millerite-type nickel(II) selenide
functional: r²SCAN+rVV10
bulk modulus: 75 GPa

rhombohedral NaMoO2 (R-3m)
functional: PBEsol+DMFT at 600 K, paramagnetic
largest instantaneous local moment along one axis by DMFT: 2.82 μB
paramagnet's largest lasting local moment along one axis by DMFT: 2.63 μB
gap of the paramagnet by DMFT: 0.95 eV